Simulation summary

| formula | space group | case | method | calculated band gap [eV] |
|---|---|---|---|---|
| monoclinic C₁₆H₆F₄N₂O₂ | P2₁/c | - | optPBE-vdW | 0.96 |
| monoclinic Co₂PtCuO₄ | P2/m | - | WC | 0.00 |
| KHf3O2 | Immm | - | HSE06 | 0.00 |
| InSnBi | P-43m | - | r2SCAN | 0.00 |
| monoclinic Ag₂SiS₃ | P2₁/c | - | HSE06 | 2.57 |
| tetragonal ZnSrF₄ | I4₁/a | ε_biax = +0.5% in the (100) plane | HSE06 | 7.56 |
| SnGe4S3Te2 | R3m | +2.4% biaxial strain in the (0001) plane | PBEsol | 0.23 |
| monoclinic Pb₂BaCs₂Te₄ | C2/m | strained +3.6% in shear between [001] and [010] | GW (G₀W₀@HSE06) | 1.67 |
| Na2SnBrI3 | I4mm | at 3 GPa | GW (G₀W₀@r²SCAN) | 1.07 |
| NaCa2BiO5 | Immm | - | AM05 | 1.50 |
| monoclinic ordered GeTe₀.₅S₁.₅ | C2 | uniaxially strained by -1% along [010] | HSE06 | 2.59 |
| CB4Cl6O | R3m | at 1 GPa | B1WC | 5.30 |